- interstitial In in amorphous La₂O₃, mean over cells' lowest sites: DD-PBE0 on r²SCAN geometries (remark: not checked against measurements; a learned potential made the glass; this method may prefer other sites) (3+/1+) thermodynamic transition level above the valence band edge 2.63 eV
- slab of hexagonal wurtzite Al₀.₆₇Sc₀.₃₃N(0001) in contact on both sides with the (0001) surface of short-circuited ruthenium electrodes, 10 cation planes thick, ordered alloy with zigzag chains of the rarer cation, hcp Ru strained to fit the film, abrupt single-domain model: TASK on r²SCAN+rVV10 geometries (remark: the same calculation in r2SCAN+rVV10 missed its lab check; includes any change in the interface's bonding) n-type SBH difference between polarization states (away from minus toward the electrode) -0.33 eV
- H₃PO₄ attack on a Ga(OH)F(H₂O)-OGa(OH)₂(H₂O) cluster representing Ga₂O₃ with Ga–O bond rupture in aqueous medium, 3 further explicit waters, etchant at 1 mol/L, a path on which the metal first binds the new group: ωB97M-V/SMD//B3LYP-D4 (remark: this method missed its lab check; includes the metal's uptake of water; the metal may hold too few waters; forms with a further bridge, which can be much lower, were left out) reactant-complex free energy at 25 °C, referenced to the free reactants -52.1 kJ mol⁻¹, Gibbs free energy of the first transition state (Ga-O bond formation) relative to the separated reactants at 25 °C -24.8 kJ mol⁻¹, ΔG of the intermediate vs. separated reactants (bond intact, new ligand other than H2O on the metal, 25 °C) -69.0 kJ mol⁻¹, G_rel(TS2) at 25 °C (Ga–O bond rupture, isolated reactants = 0) -11.7 kJ mol⁻¹, G(product complex) − G(separated reactants) at 25 °C -57.9 kJ mol⁻¹
- hydroxylated α-cristobalite SiO₂(101) (single silanols, 4.9 OH/nm²), band of the antisymmetric deformation of CH3 bonded to O (2 modes per cell) at the reacting site after the step O-H* + Hf(MeCp)2Me(OMe) → O-Hf(MeCp)Me(OMe)* + MeCpH, 1.6 nm² cell: PBEsol (remark: such values missed their lab check in r2SCAN+rVV10; the product may have lower forms) intensity-weighted band center in the harmonic approximation 1421 1/cm
- 4H-carborundum (P6₃mc, #186), Moᵢ defect, 4H polytype, charge +2, spin 1, about Cs symmetry, nucleus: C with 4 Si at 1.85 to 2.04 Å and 1 Mo at 2.17 Å, 2.17 Å from the atom with the most spin, mean of 2 alike: DD-PBE0 on HSE06 geometries (remark: the ground state is unsure) carbon-13 contact hyperfine coupling 0.10 MHz, ¹³C anisotropic hyperfine parameter b (A∥ = a + 2b) 4.53 MHz, integrated spin magnetization in the atom's Voronoi volume 0.106 electrons
- gas-phase protolysis Cu(P(CH3)3)(acac) + CH3OH → Cu(P(CH3)3)(CH3O) + Hacac, Hacac: acetylacetone (enol), acac: acetylacetonate: ωB97X-D3(BJ) new Cu–O bond length in the first product 1.80 Å, Mayer's bond order for the new copper-oxygen bond in the first-listed product 0.87, charge on Cu in the first product from Hirshfeld population analysis 0.25 e, length of the newly formed H–O bond in the second product 1.01 Å, Mayer bond order (MBO) of the newly formed H–O bond in the second product 0.86
- tetragonal (P42/nmc) HfO2 with Tm on 6.25% of the cation sites and compensating vacancies on 1.56% of the O sites, stress-free, one quasi-random Hf30Tm2O63 cell: HSE06 on r²SCAN+rVV10 geometries (remark: the same calculation in r2SCAN+rVV10 missed its lab check) energy referenced to the polar Pca21 structure 40.4 meV per formula unit
- IrSi (Pnma), F migration by the interstitial mechanism, at rest F takes a site of Si and pushes that atom out, in the slowest direction, along [001]: r²SCAN + harmonic transition-state theory (remark: not checked against measurements; the barrier along one axis is at rougher settings; one hop wasn't confirmed by a DFT saddle, so a barrier may be higher; most of the impurity would be trapped at vacancies, so a measured diffusivity would be lower) log₁₀ D (D in m²/s) at 100 °C -24.3, log₁₀ D (D in m²/s) at 400 °C -16.2, log₁₀ D (D in m²/s) at 800 °C -12.5, activation energy for diffusion from the Arrhenius slope at 400 °C 1.35 eV, log₁₀ of the diffusivity prefactor in m²/s at 400 °C -6.1